First-principles data

RPBE on r²SCAN geometries gives P on Si's site at the stacking fault on (001) in TiSi2 [Fddd] (with a shift of 1/4[110], axes b < a < c) (remark: not checked against measurements) a ΔE_seg (site adjacent to the fault plane, nearest position, negative = segregation favored) of -0.053 eV. r²SCAN + Kubo-Greenwood on PBEsol geometries gives N atoms randomly occupying interstitial sites in Ru [P6_3/mmc] (12.0 defects per 100 lattice sites, static lattice, directionally averaged) (remark: not checked against measurements) a residual electrical resistivity of 53.1 μΩ-cm and a residual electrical resistivity normalized by defect concentration of 4.4 μΩ cm per % of sites.